Ta3AsS3 (space group P63/m, hexagonal) by r2SCAN meta-GGA => reflectance (λ = 450 nm) 41 %, reflectance (λ = 550 nm) 41 %, reflectance (λ = 633 nm) 39 %, reflectance (λ = 650 nm) 39 %
CaPtSn (space group Pnma) by r2SCAN meta-GGA => reflectance (λ = 450 nm) 42 %, reflectance (λ = 550 nm) 42 %, reflectance (λ = 633 nm) 56 %, reflectance (λ = 650 nm) 56 %
SnPd6Nb (space group P4/mmm, tetragonal) by r2SCAN meta-GGA => reflectance (λ = 450 nm) 60 %, reflectance (λ = 550 nm) 65 %, reflectance (λ = 633 nm) 60 %, reflectance (λ = 650 nm) 60 %
Ru6Ti5Hf (space group Immm, orthorhombic) by r2SCAN meta-GGA => reflectance (λ = 450 nm) 61 %, reflectance (λ = 550 nm) 58 %, reflectance (λ = 633 nm) 59 %, reflectance (λ = 650 nm) 58 %
CuCoFe2N (space group P4/mmm, tetragonal) by r2SCAN meta-GGA => reflectance (λ = 450 nm) 44 %, reflectance (λ = 550 nm) 44 %, reflectance (λ = 633 nm) 48 %, reflectance (λ = 650 nm) 48 %
Ir2AuIn4 (space group R-3m) by r2SCAN meta-GGA => reflectance (λ = 450 nm) 56 %, reflectance (λ = 550 nm) 54 %, reflectance (λ = 633 nm) 57 %, reflectance (λ = 650 nm) 58 %
Ir5Hf4Mg (space group P4/mmm, tetragonal) by r2SCAN meta-GGA => reflectance (λ = 450 nm) 39 %, reflectance (λ = 550 nm) 40 %, reflectance (λ = 633 nm) 53 %, reflectance (λ = 650 nm) 55 %
Pd9Mg2Sb (space group P4/mmm, tetragonal) by r2SCAN meta-GGA => reflectance (λ = 450 nm) 62 %, reflectance (λ = 550 nm) 61 %, reflectance (λ = 633 nm) 62 %, reflectance (λ = 650 nm) 63 %
La2Mg4PtAu (space group Amm2) by r2SCAN meta-GGA => reflectance (λ = 450 nm) 60 %, reflectance (λ = 550 nm) 62 %, reflectance (λ = 633 nm) 62 %, reflectance (λ = 650 nm) 62 %
Ru5Sc2B4 (space group Pbam, orthorhombic) by r2SCAN meta-GGA => reflectance (λ = 450 nm) 51 %, reflectance (λ = 550 nm) 51 %, reflectance (λ = 633 nm) 49 %, reflectance (λ = 650 nm) 49 %
Rh4LaO8 (space group R-3m, rhombohedral) by r2SCAN meta-GGA => reflectance (λ = 450 nm) 30 %, reflectance (λ = 550 nm) 24 %, reflectance (λ = 633 nm) 21 %, reflectance (λ = 650 nm) 20 %
DyRh2Si2 (space group I4/mmm) by r2SCAN meta-GGA => reflectance (λ = 450 nm) 41 %, reflectance (λ = 550 nm) 55 %, reflectance (λ = 633 nm) 57 %, reflectance (λ = 650 nm) 58 %
CuPtTi2 (space group I4/mmm, tetragonal) by r2SCAN meta-GGA => reflectance (λ = 450 nm) 46 %, reflectance (λ = 550 nm) 49 %, reflectance (λ = 633 nm) 59 %, reflectance (λ = 650 nm) 60 %
Zr4IrN2 (space group Cmcm) by r2SCAN meta-GGA => reflectance (λ = 450 nm) 41 %, reflectance (λ = 550 nm) 49 %, reflectance (λ = 633 nm) 57 %, reflectance (λ = 650 nm) 58 %
In7Au2Sr3 (space group R-3m, rhombohedral) by r2SCAN meta-GGA => reflectance (λ = 450 nm) 58 %, reflectance (λ = 550 nm) 65 %, reflectance (λ = 633 nm) 70 %, reflectance (λ = 650 nm) 70 %
SnNi2Ti2 (space group P42/mnm, tetragonal) by r2SCAN meta-GGA => reflectance (λ = 450 nm) 55 %, reflectance (λ = 550 nm) 58 %, reflectance (λ = 633 nm) 59 %, reflectance (λ = 650 nm) 61 %